Computed values

With WC, we obtain for the strontium nickel arsenide SrNi2As2 in #139 a DOS within ~0.2 eV of E_F of 0.649 states/eV per atom.

With HSE12s, we obtain for the Hf-W compound HfW in #129 an average volume per atom of 19 Å³/atom.